TiSTe, neutral Te monovacancy in a sheet, +3% in-plane biaxial strain, 36-atom supercell by AM05 (remark: doubtful) → workfunction 4.91 eV
Hf$_2$S (space group P6$_3$/mmc, no. 194), (10$\bar{1}$0) surface, 11.7 Å slab by DFT-PBE → workfunction 3.93 eV